{"formula": "low-cristobalite SiO₂(101) (single-silanol coverage: 4.9 nm⁻²)", "case": "band of the antisymmetric C-H stretch of CH3 bonded to Si (6 modes per cell) at the reacting site before the step O-SiMe3* + ZrCp(NMe2)3 → O-Zr(C5H5)(NMe2)2* + SiMe3(NMe2) (earlier: SiMe3(NMe2) binds at O-H and loses NMe2 as HNMe2), 1.6 nm² surface cell", "xc": "DFT (PBEsol)", "mean length of the stretching bonds [Å]": 1.104}